DFT results

Task: estimate the LAK on r²SCAN geometries result for a Ga atom (bonded to 5 O; 3.53 Å from the defect) at an O vacancy holding one H (charge +1; as H on metal; the missing O was bonded to 2 In, 1 Ga and 1 Zn; nearest metals Ga at 2.0 Å, In at 2.3 Å, Zn at 2.3 Å, In at 2.4 Å and Zn at 3.3 Å) in amorphous InGaZnO₄ (remark: such values missed their lab check; a learned potential made the glass).
Answer: quadrupole interaction constant C_Q of the ⁷¹Ga nucleus -19.4 MHz